HSE gives Ta5CoSi2 in P-4m2 a volume of 15.6 Å³/atom.